Calculated properties

[r2SCAN+rVV10//rev-vdW-DF2] the reaction CHCHCCCH* → CHCHCCC* + H* on Ni/Si-terminated NiSi(111) (remark: not checked against measurements): ΔE_rxn (species adsorbed separately) = 0.42 eV